Computed values

Fm-3m SrSe(100) on R-3m CuCrO2(11-20)
functional: r2SCAN+rVV10 with HSE06 band edges
valence offset (film less substrate): -0.0464 eV
conduction offset (film less substrate): -0.367 eV

HoAuSn (110)/CuInS₂ (110) heterojunction
functional: r2SCAN+rVV10 with HSE06 band edges
remark: 4f levels left out
valence offset (film less substrate): 1.14 eV
conduction offset (film less substrate): -0.0127 eV

PbS (111)/FeP₂ (010) heterojunction
functional: r2SCAN+rVV10 with HSE06 band edges
valence offset (film less substrate): 1.26 eV
conduction offset (film less substrate): 0.0844 eV

Ba₂SnO₄ (001)/tetragonal BaTiO₃ (110) heterojunction, lattice match 2
functional: r2SCAN+rVV10 with HSE06 band edges
valence offset (film less substrate): 0.807 eV
conduction offset (film less substrate): 1.94 eV